Computed values

DFT-r2SCAN run on Zr4Mn3Fe3Co2 in P-6m2 finished: net magnetic moment μ = 1.3 μ_B/atom
r2SCAN+rVV10 run on SrSn3Se4 in Pm finished: ρ = 5.66 g/cc, formation energy ΔE_cp relative to the most competing phases = 31 meV atom⁻¹, cohesion energy = 3.80 eV atom⁻¹
DFT-r2SCAN run on cubic Nb6V2O7 in Fm-3m finished: largest atom-resolved magnetic moment = 1.86 Bohr magnetons, volume magnetization μ_0M = 0.08 T, Fermi-level spin polarization magnitude = 15 %, energy change from FM to the most stable non-FM ordering = 103 meV per magnetic atom
r2SCAN+rVV10 run on monoclinic Mn3In2Cl8 in C2/m finished: average volume per atom = 25 Å^3/atom
DFT-r2SCAN run on rhombohedral AgTcO3 in R-3c, V_O[0] defect, under oxygen-rich conditions finished: defect formation energy = 2.9 eV
DFT-HSE06 run on monoclinic Cu2MgBeAl2Te4Se2 in P2 finished: average volume per atom = 25 Å^3/atom
DFT-r2SCAN run on RuO2 in I-42d finished: formation energy from the elements = -0.7 eV atom⁻¹; vs measured: RuO2 (P42/mnm): formation enthalpy = -72.8 kcal/mol (298 K)
DFT-r2SCAN run on hexagonal Nb7Ru6B8 in P6/m finished: average volume per atom = 12 Å^3/atom